Computed values

Sn3PbSe2Te2 (space group I4/mmm) / vdW-DF2 (remark: doubtful: it includes the strain energy of another functional's geometry) / ΔE_mix vs. P4/mmm Pb2SeTe and P4/mmm Sn2SeTe -8.309 meV atom⁻¹
SnPbSeTe (space group I-4m2) / MS2 (remark: doubtful: it includes the strain energy of another functional's geometry) / ΔE_mix vs. P4/mmm Pb2SeTe and P4/mmm Sn2SeTe 4.826 meV atom⁻¹